Calculated properties

- CsYCdSe3(010) surface in Cmcm, orthorhombic: band alignment in G0W0 (on r2SCAN's bands) G0W0 ionization potential 4.29 eV, G0W0 electron affinity of the most stable surface 0.55 eV
- K2CdSiS4(100) surface in C2, monoclinic: band alignment in G0W0 (on r2SCAN's bands) (remark: the crystal distorts in a learned potential) G0W0 ionization potential 7.37 eV, electron affinity from one-shot GW 2.86 eV, height of the G0W0 conduction band minimum above the proton reduction level at pH 7 1.16 eV, G0W0 driving force for oxygen evolution at pH 7 2.11 eV, min(HER margin, OER margin) at pH = 7 (G0W0, lowest-energy facet) 1.16 eV
- Ga2(SO4)(TeO3)(OH)2(001) surface in P21/m, monoclinic: band alignment in G0W0 (on r2SCAN's bands) G0W0 ionization potential 10.86 eV, G0W0 electron affinity of the most stable surface 3.68 eV
- mercury(II) orthoborate (Hg3(BO3)2) in R-3c, rhombohedral, (0001) surface plane: band alignment in G0W0 (on r2SCAN's bands) G0W0 ionization potential 8.02 eV, G0W0 electron affinity of the most stable surface 3.42 eV
- Er2CdS4 spinel(100) surface: band alignment in G0W0 (on r2SCAN's bands) (remark: 4f levels left out) G0W0 ionization potential 6.98 eV, electron affinity from one-shot GW 4.23 eV, height of the G0W0 conduction band minimum above the proton reduction level at pH 7 -0.20 eV, G0W0 driving force for oxygen evolution at pH 7 1.72 eV, min(HER margin, OER margin) at pH = 7 (G0W0, lowest-energy facet) -0.20 eV
- Ag2CdGeSe2S2 in C2, (100) surface: band alignment in G0W0 (on r2SCAN's bands) G0W0 ionization potential 5.97 eV, G0W0 electron affinity of the most stable surface 4.62 eV
- Ba2CdGe2O7(001) surface in P-421m, tetragonal: band alignment in G0W0 (on r2SCAN's bands) (remark: about 2.7 eV more on a face of like energy; a learned potential puts a cut that couldn't be used 0.10 J/m² lower) G0W0 ionization potential 5.23 eV, electron affinity from one-shot GW -0.24 eV, one-shot GW hole barrier ΔE_v from CdTe for the most stable surface -1.07 eV, G0W0 barrier min(Φ_e, Φ_h) for injection from CdTe -1.07 eV
- InNb3O9 in P21/m, (10-2) surface: band alignment in G0W0 (on r2SCAN's bands) (remark: about 0.4 eV less on a face of like energy; the crystal distorts in a learned potential) G0W0 ionization potential 8.65 eV, G0W0 electron affinity of the most stable surface 4.59 eV
- lead polonide (PbPo) in Fm-3m, cubic, (100) surface plane, atoms: as cut, against: InP: band alignment in G0W0 (on r2SCAN's bands) G0W0 ionization potential 5.09 eV, electron affinity from one-shot GW 4.36 eV, ΔE_c relative to InP (G0W0) 0.17 eV, G0W0 hole injection barrier from InP -0.89 eV, G0W0 barrier min(Φ_e, Φ_h) for injection from InP -0.89 eV
- Sc2GeTe4(100) surface in C2/m, monoclinic: band alignment in G0W0 (on r2SCAN's bands) G0W0 ionization potential 5.39 eV, G0W0 electron affinity of the most stable surface 4.40 eV
- MgHgTe2 in R3m, (11-20) surface: band alignment in G0W0 (on r2SCAN's bands) (remark: about 0.3 eV more on a face of like energy) G0W0 ionization potential 6.10 eV, G0W0 electron affinity of the most stable surface 4.91 eV
- BiCdO3(11-20) surface in R3, rhombohedral: band alignment in G0W0 (on r2SCAN's bands) G0W0 ionization potential 6.82 eV, G0W0 electron affinity of the most stable surface 4.91 eV